First-principles data

Compound & Case & Functional & Remark & Energy of the electron-impact ionisation cross-section maximum [eV] \\
\hline
gaseous nHexNH2 & name: hexylamine & binary-encounter-Bethe (BEB) theory on G0W0 levels//ωB97X-D3(BJ) & not checked against measurements & 74 \\